Calculated properties

Mg3Hg2Se5 (R3m), on the lattice of Cd3Hg2Se5 / r2SCAN / frequency of the lowest Γ-point optical mode (negative values denote imaginary frequencies): 19.69 cm-1